| Compound | Space group | Method | Calculated smallest valence-to-conduction band separation at the same k-point [eV] |
|---|---|---|---|
| CoSc3O7 | Amm2 | HSE06 hybrid DFT | 1.28 |